Calculated properties

compound	space group	system	method	remark	result
MnCoSn4	-	(100) slab, ~10 Å thick	PBEsol+DMFT	-	largest long-lived d-shell local moment in the paramagnetic state 3.176 μB; largest instantaneous d-shell moment m_inst 3.384 μB
Zr2Rh2Au (100) surface	P4/mbm, No. 127	thickness t = 11.0 Å	GGA-PBEsol	doubtful: the cells may differ in a second way, such as a distortion that only some of them made, so their differences needn't come from the stated change	surface energy 2.0 J/m²
DyAl3C3	P6_3/mmc, No. 194	neutral C vacancy defect (5-fold site), 42-atom supercell	r²SCAN	-	density of electronic states g(E) within roughly 0.4 eV on either side of the Fermi level 0.257 states/eV per atom; spin polarization near the Fermi level -63.45 %; net magnetic moment of the simulation cell (spin only) 29.57 μB; maximum site-projected spin moment 4.783 μB
LaRhSb2 (101) surface	P4/nmm, No. 129	thickness t = 12.0 Å	DFT-LDA	-	electron work function 4.3 eV
YSc2Zn	P4mm, No. 99	neutral Zn vacancy defect, 32-atom supercell	GGA-PBEsol	-	density of electronic states g(E) within roughly 0.4 eV on either side of the Fermi level 1.417 states/eV per atom
Ni9ZnSi2	P4/mmm, No. 123	neutral Zn vacancy defect, 48-atom supercell	GGA-PBEsol	-	density of electronic states g(E) within roughly 0.4 eV on either side of the Fermi level 0.989 states/eV per atom; spin polarization near the Fermi level -21.97 %; net magnetic moment of the simulation cell (spin only) 7.605 μB; maximum site-projected spin moment 0.421 μB
SrCa2ZnO4	Cmcm, No. 63	Al on the Zn site, substitution level 1/4	HSE	-	theoretical widest band gap in the vicinity of the Fermi level 4.286 eV; theoretical E_LUMO − E_HOMO 0.000 eV
SrBi2O4	C2/m, No. 12	-	HISS	-	theoretical widest band gap in the vicinity of the Fermi level 4.249 eV; theoretical E_LUMO − E_HOMO 4.249 eV
Pb4SnTe5	I4/mmm	(001) surface, 16.0 Å film	HSE	-	CBM depth below vacuum 3.6 eV
barite-type KBF4 (100) surface	-	thickness t = 4.3 Å	r2SCAN+rVV10	-	theoretical smallest valence-to-conduction band gap at the same k-point 8.556 eV
WSSe	Pnnm, No. 58	two-dimensional crystal, 2L	r2SCAN+D3(BJ)	doubtful	CBM effective mass 0.75 m_0
CaLaAgSe3 (001) surface	P2_1/m, No. 11	thickness t = 17.9 Å	DFT-LDA	doubtful: it includes the strain energy of another functional's geometry	surface energy 0.5 J/m²
SrInAlTe4 (100) surface	P4/nbm, No. 125	thickness t = 12.4 Å	r²SCAN	-	theoretical smallest valence-to-conduction band gap at the same k-point 1.655 eV
Zr3InC	Pm-3m, No. 221	neutral interstitial B atom, 40-atom supercell	DFT-LDA	-	density of electronic states g(E) within roughly 0.4 eV on either side of the Fermi level 0.529 states/eV per atom
CaCu6O8	Fm-3m, No. 225	Li on the Cu site, substitution level 1/24	GGA-PBEsol	-	density of electronic states g(E) within roughly 0.4 eV on either side of the Fermi level 0.469 states/eV per atom
Fr5Br4I	Immm	(100) surface, 10.5 Å film	GGA-PBEsol	-	surface energy 0.2 J/m²